Simulation summary

| Compound | Space group | Case | Functional | Remark | Result |
|---|---|---|---|---|---|
| amorphous Ta2O5 with 4.7 OH per nm² | - | C atom (bonded to 3 H and O) of intact adsorbed MeOH, coverage 0.79 per nm² | r²SCAN ΔSCF on r²SCAN+rVV10 geometries | its lab check passed, but had no case like this; one small patch, and a learned potential made the glass; the surface is metastable, as it has a lower form | C 1s BE (vs. E_vac of the adsorbate-free surface, one-point calibration to experiment) 291.62 eV |
| vapor-phase conversion of AlHCl2 and SiH4 into AlH2Cl and SiH3Cl by exchange of ligands | - | - | ωB97X-D3(BJ) | - | Al–Cl interatomic distance for the bond that reacts in the first reactant 2.08 Å; Mayer bond order of the first reactant's reacting aluminum–chlorine bond 1.23; Hirshfeld partial charge on the Al atom of the first reactant 0.54 e; separation between the Si and H atoms of the second reactant's reacting bond 1.48 Å; Si–H Mayer bond order in the second reactant (reacting bond) 0.96; charge on the silicon centre in the second reactant by Hirshfeld partitioning 0.29 e |
| α-cristobalite SiO2(101) with 4.9 single silanols per nm² | - | band of the bend of OH bonded to Si (mixed with the Si-O stretch of OH bonded to Si; motion of the slab's own bonds; the higher in wavenumber of 2 such; 4 modes per cell) at the reacting site before the step O-SiMe3* + AlCl3 → O-AlCl2* + SiMe3Cl (earlier: SiMe3(NMe2) binds at O-H and loses NMe2 as HNMe2), 1.6 nm² cell | r²SCAN+rVV10 | not checked against measurements | IR intensity per cell from the dynamic dipole normal to the surface 14 km/mol |
| Ir (iridium) | Fm-3m | vacancy-assisted osmium migration, substitutional on the Ir site, paired with V_Ir | DFT-r2SCAN | - | net Bader charge of the Os atom in the transition state 0.46 e; transition-state osmium magnetic moment 1.18 μ_B; relaxation volume ΔV_rel at the transition state -1.5 Å^3; shortest Os-Ir interatomic distance at the saddle point 2.47 Å |
| CH2C(CH)CH2 adsorbed on Al/Ru-terminated RuAl(110) | - | - | RPBE//rev-vdW-DF2 | the same calculation in rev-vdW-DF2 missed its lab check | formation energy relative to CH4(g) and H2(g) 4.87 eV |
| GaAs (gallium arsenide) | - | tin dopant on a gallium site adjacent to a nitrogen dopant on an arsenic site (Sn(Ga)–N(As)), charge-state-specific ground-state geometry | DD-r²SCAN | - | lowest eigenvalue of the elastic dipole tensor in charge state 0 (positive for lattice expansion) -8.9 eV; middle principal value of the elastic dipole tensor P_ij at q = 0 (positive = expands the crystal) -8.9 eV; largest principal value of the elastic dipole tensor in charge state 0 (positive for lattice expansion) -1.1 eV |
| bixbyite In2O3 | Ia-3 | Tc on In's site, on the In site with 6 O neighbours at a mean 2.19 Å, net spin 2 μB at charge +2 and 3 μB at charge +1, in a metastable form at charge +1 | DD-r²SCAN | from an extrapolated curve; such barriers missed their lab check, and real ones can be far lower | electron capture barrier E_b (classical, CCD, initial charge state q = +2) 0.02 eV |
| alpha-Al2O3 | R-3c | Mg on Al's site next to Y on Al's site, charge 0, spin 1/2, about C1 symmetry, nucleus: Y with 8 O at 2.07 to 3.05 Å, part of the defect, 4.12 Å from the atom with the most spin | PBEsol on HSE06 geometries | the isotropic part lacks core polarization | isotropic HFCC of ⁸⁹Y -8.29 MHz; ⁸⁹Y uniaxial hyperfine constant (A∥ − a_iso)/2 -5.96 MHz |
| AlN, layered hexagonal, buckling suppressed by constraint, cation-site dopants Mg (16.7%) and Ti (16.7%) | - | film constrained in plane to the (0001) net of the wurtzite phase, equibiaxial strain 0%, alloy modeled by one Al32Mg8Ti8N48 SQS | HSE06 on r²SCAN+rVV10 geometries | not checked against measurements | ΔE vs. wurtzite film 253.3 meV per formula unit |
| amorphous InZnO_x (In/Zn = 2/1) | - | O atom (bonded to 2 In and 2 Zn; 2.70 Å from the defect) at an O vacancy holding one H (charge +1; as H on metal; the missing O was bonded to 2 In and 2 Zn; nearest metals Zn at 2.2 Å, Zn at 2.3 Å, In at 2.3 Å, In at 2.6 Å and In at 3.0 Å) | LAK on r²SCAN geometries | such values missed their lab check; a learned potential made the glass | ¹⁷O quadrupole coupling constant (C_Q) -2.77 MHz |
| H-covered Ru(0001) (θ = 1 ML, fcc sites) | - | surface Ru atom (bonded to 3 H and 9 Ru, and to Si of the adsorbate; 0.1 Å above the adsorbate-free surface's top heavy atom) beside intact adsorbed SiH3(NMe2), at a coverage of 0.99/nm² | PBEsol ΔSCF on r²SCAN+rVV10 geometries | its lab check passed, but had no case like this | Ru 3d5/2 BE (vs. E_F, one-point calibration to experiment) 279.78 eV; Ru 3d5/2 chemical shift referenced to the substrate's own Ru 3d5/2 line -0.21 eV |
| baddeleyite (zirconia) | - | niobium dopant on a zirconium site adjacent to a fluorine dopant on an oxygen site (Nb(Zr)–F(O)), charge +1, spin 1/2, on the O site with 3 Zr at a mean 2.09 Å, about C1 symmetry, nucleus: Nb with 6 O at 1.99 to 2.22 Å and 1 F at 2.23 Å, part of the defect and with the most spin | r²SCAN on HSE06 geometries | not checked against measurements | ⁹³Nb quadrupolar coupling constant (C_Q) 91.8 MHz |
| P-3m1 HfS2 doped with 3.1×10^20 cm^-3 V on Hf sites (2.08% substitution) | - | ordered uncharged dopants in a bulk layered crystal, r2SCAN+rVV10-optimized lattice of the undoped material, spin-orbit effects ignored | TASK on r²SCAN+rVV10 geometries | not checked against measurements | spin-down (minority) shift on doping of the lowest branch of the split conduction band edge -0.232 eV; spectral weight carried by the lowest level split from the bottom of the conduction band, for minority spin 13 %; doping-induced conduction-band-edge shift ΔE_c for the second-lowest split component (minority spin) 0.021 eV; minority-spin spectral weight of the second-lowest level of the split conduction band edge 82 % |
| diffusion of the pair of substitutional Zr and a vacancy on Al sites in bulk CsCl-type IrAl | - | - | DFT-r2SCAN | not checked against measurements | E_m 3.34 eV |
| amorphous In-Ga-Zn-O (In:Ga:Zn = 1:3:6) | - | Ga atom (bonded to 4 O; 3.49 Å from the defect) at an O vacancy (charge 0; the missing O was bonded to 1 Ga and 3 Zn; nearest metals Zn at 1.5 Å, Ga at 1.6 Å, Zn at 2.0 Å, Zn at 2.7 Å and Zn at 3.5 Å) | HSE06 on r²SCAN geometries | such values missed their lab check; a learned potential made the glass | ⁷¹Ga quadrupole coupling constant (C_Q) 14.1 MHz |
| amorphous In-Ga-Zn-O (In:Ga:Zn = 1:2:1) | - | O atom (bonded to 1 In, 1 Ga and 1 Zn at 1.83 to 2.14 Å), quenched structure 5, no defects | HSE06 on r²SCAN geometries | such values missed their lab check; a learned potential made the glass | ¹⁷O quadrupole coupling constant (C_Q) 2.94 MHz |
| amorphous HfO2 on amorphous InGa3Zn2O8 | - | Si on Ga's site with added H (charge +2; 1.8 Å into the amorphous InGa3Zn2O8 from the interface; nearest its centre are O at 0.9 Å, H at 1.7 Å and Si at 1.7 Å) in a stack | PBEsol on HSE06 geometries | atoms' shifts narrowly missed their lab check; one small model of the interface; includes a wider rearrangement of the stack | defect-induced initial-state ΔE_B(In 3d) for one atom at a distance of 3.7 Å from the defect center 0.35 eV; defect-induced initial-state ΔE_B(O 1s) for one atom at a distance of 4.3 Å from the defect center 0.09 eV; defect-induced initial-state ΔE_B(Ga 2p) for one atom at a distance of 4.4 Å from the defect center 0.24 eV; defect-induced initial-state ΔE_B(O 1s) for one atom at a distance of 4.5 Å from the defect center 0.35 eV; defect-induced initial-state ΔE_B(Zn 2p) for one atom at a distance of 4.9 Å from the defect center 0.27 eV |
| CH3CHCH2/D0_23-ZrAl3(110) (Al-terminated) | - | - | RPBE//rev-vdW-DF2 | the same calculation in rev-vdW-DF2 missed its lab check | adsorbate binding energy (negative = attractive) -0.33 eV; formation energy relative to CH4(g) and H2(g) 2.70 eV |
| gaseous SePhCl | - | name: chloro(phenyl)selenium | binary-encounter-Bethe (BEB) theory on G0W0 levels//ωB97X-D3(BJ) | not checked against measurements | incident electron energy at maximum ionization cross section 68 eV |
| CuZn | Pm-3m | (111) facet, Zn atom 2.36 Å below the topmost atom on the Cu-terminated side of a relaxed 16.9 Å thick (1×1) slab, other side Zn-terminated, cleaved between planes 0.84 Å apart | DFT-r2SCAN | may depend on the slab's thickness | out-of-plane displacement Δz from the bulk site (positive outward) -0.11 Å; magnitude of the lateral shift from the unrelaxed bulk position 0.00 Å; Bader charge 0.20 e; d_min(Zn-Cu) 2.36 Å |
| clean TiN(100) | - | surface Ti atom (bonded to 5 N, and to Al of the adsorbate; 0.2 Å below the adsorbate-free surface's top heavy atom) beside the adsorbed product of the step AlMe2(OiPr) → AlMe(OiPr)* + Me*, at a coverage of 0.86/nm² | PBEsol ΔSCF on r²SCAN+rVV10 geometries | its lab check passed, but had no case like this; the program warned about the relaxation's electronic state; the product may have lower forms | Ti 2p3/2 chemical shift referenced to the substrate's own Ti 2p3/2 line -0.36 eV |
| amorphous In-Ga-Zn-O (In:Ga:Zn = 5:1:6) | - | O atom (bonded to 3 In and 1 Zn at 2.06 to 2.35 Å), quenched structure 5, no defects | HSE06 on r²SCAN geometries | such values missed their lab check; a learned potential made the glass | ¹⁷O quadrupole coupling constant (C_Q) 3.33 MHz |
| Mg3CdTe4 | P-43m | La on Mg's site, an ordered alloy | r²SCAN+rVV10 with HSE06 band edges | a further charge may be stable; this method missed its lab check | highest stable charge state 1 e; lowest charge state that is stable 0.00 e |
| Mo thermal ALD process Mo(C6H6)(CO)3/1,3-cyclohexadiene on Mo(110) | - | doses: 10 Pa for 2 s then 100 Pa for 10 s, with 5 s purges, chd: 1,3-cyclohexadiene | a mean-field microkinetic model on r²SCAN+rVV10//rev-vdW-DF2 (worse than guessing on published processes) | this model missed its lab check; the model has no sink for the precursor's carbon, so any that stays limits growth; no growth of Mo, with solid C favoured; that may be false, as this functional puts deposition too far uphill; the precursor alone deposits more if its residues can form a compound | net areal density of Mo atoms added per cycle at 400 °C 0.0099 atoms/nm² |